monoclinic CrF4 (chromium tetrafluoride) in No. 14 by r2SCAN+U+rVV10 => nearest neighbours (Cr–F) 1.73 Å
KCaHoBr6 in P-31c by r2SCAN+rVV10 => nearest neighbours (Ho–Br) 2.78 Å, nearest neighbours (Ca–Br) 2.88 Å, nearest neighbours (K–Br) 3.23 Å
rhombohedral Cl8 Pb1 Tl6 in No. 148 by r2SCAN+rVV10 => nearest neighbours (Pb–Cl) 2.87 Å, nearest neighbours (Tl–Cl) 3.10 Å
Ca5MgPd6 in Immm by r2SCAN => nearest neighbours (Mg–Pd) 2.82 Å, nearest neighbours (Ca–Pd) 2.92 Å